## rocksalt silver monobromide (Fm-3m)
SCAN results
formation energy: -0.4 eV per atom
measured: formation enthalpy -23.9 kcal/mol, or -0.5182 eV/atom (298 K)